With BEEF-vdW on rev-vdW-DF2 geometries, we obtain for an ordered monolayer of the thiol C6HF5S (R-SH → RS* + ½ H2, R = pentafluorophenyl) on bare Ir(111) (3.93 molecules per nm², 2 per cell) (remark: not checked against measurements) a work function of the unfunctionalized surface of 5.73 eV. With r2SCAN+rVV10 on rev-vdW-DF2 geometries, we obtain for an ordered monolayer of the sulfonic acid C6H6O3S (R-SO3H → RSO3* + ½ H2, R = phenyl) on bare Al(111) surface (coverage 3.63 molecules nm⁻², 1 per surface cell) (remark: not checked against measurements) a work function of the unfunctionalized surface of 4.17 eV.